Computed values

TiPtAu (space group P4/nmm, no. 129) / r²SCAN (remark: without LO-TO splitting) / highest zone-center phonon frequency 263 cm⁻¹